According to GGA-PBEsol, diffusion of P within the plane of the Σ3 (112)/[1-10] symmetric tilt GB of FCC Rh (remark: the same calculation in r2SCAN missed its lab check) has a diffusion activation energy along [1-10], including any defect formation of 1.27 eV, a diffusion activation energy along [11-1], including any defect formation of 2.67 eV, an activation energy difference relative to bulk diffusion, along the easiest direction of -1.24 eV and a Qgb,min − Q_bulk + E_seg of -2.51 eV.